First-principles data

MoN (Pnma, orthorhombic), sodium diffusion by exchange with a vacancy, on Mo's site, paired with a vacancy of Mo, axes b < c < a by RPBE on r2SCAN geometries (remark: not checked against measurements; the perfect host can distort, which makes this less sure; a structure wasn't relaxed in its final electronic state) → solute-vacancy binding energy (positive if they attract) 0.25 eV
gaseous RuH(dmbd)(SH)(CO)2, dmbd: 2,3-dimethylbutadiene by ωB97X-D3(BJ) (remark: a species has a lower, rearranged form) → dipole moment 5.30 D
HCl-dosed m-HfO2(-111), initially clean, at an uptake of 3.1 HCl nm⁻², 1.31 nm² cell by RPBE//r2SCAN+rVV10 (remark: a rebuilt layer, which a real surface needn't reach) → shift of the vacuum level from the unmodified surface (against the potential deep in the slab) 0.33 eV
Ga-Zn-O in the amorphous phase (Ga:Zn at. ratio 1:2), O atom (neighbours Zn at 1.86 Å (which has 4 O), Zn at 1.88 Å (4 O), Zn at 1.91 Å (4 O)), defect-free, quenched sample 6, 1 eV broadening, energy scale calibrated to ZnO's measured peak by r2SCAN with half a core hole (remark: not checked against measurements; a learned potential made the glass) → peak cross-section of the O K-edge absorption (1st of 2 peaks) 1.12 Mb, peak cross-section of the O K-edge absorption (2nd of 2 peaks) 0.97 Mb
reactant adduct of the vapor-phase abstraction step SnCl2 + CH3 → SnCl + CH3Cl, doublet by ωB97X-D3(BJ) → entropy at 298 K and 1 bar relative to the separated reactants -135.2 J/(mol K), Sn-C distance (additional bond between the two reactants) 2.14 Å, Sn-C Mayer bond order (additional bond between the two reactants) 1.03, total Hirshfeld charge on the first reactant's atoms 0.02 e, net spin population on the first reactant's atoms 0.81
a-SiO2 on a-InGaZnO4, In atom (bonded to 5 O at 2.04 to 2.35 Å; 2.5 Å from the defect's centre; 4.5 Å into the amorphous InGaZnO4 from the interface) at C on O's site with added H (charge +5; 5.2 Å into the amorphous InGaZnO4 from the interface) in a stack by HSE06 ΔSCF (remark: atoms' shifts narrowly missed their lab check; one small model of the interface; includes a wider rearrangement of the stack; an unsure alignment; atoms move off their sites) → core-level In 3d binding-energy shift (relative to the mean line inside the amorphous InGaZnO4 without the defect) 0.74 eV
diamond cubic Si (Fd-3m), S on Si's site next to interstitial Ni, charge +1, spin 1/2, about C1 symmetry, nucleus: Si with 4 Si at 2.34 to 2.35 Å, 5.23 Å from the atom with the most spin by DD-PBE0 on HSE06 geometries (remark: the isotropic part lacks core polarization) → isotropic ²⁹Si hyperfine coupling a -15.7 MHz, axial ²⁹Si hyperfine coupling b (A∥ = a + 2b) -1.23 MHz
alpha-Al2O3 (R-3c, rhombohedral), point defect As_{O}, net spin 1 μB at charge +4 and 0 μB at charge +3 by DFT (r2SCAN) (remark: it has rearranged away from the named sites; an unsure charge correction) → mass-weighted displacement ΔQ between the charge states (+4/+3) 2.29 amu^½ Å, largest displacement of an atom between the charge states (+4/+3) 0.30 Å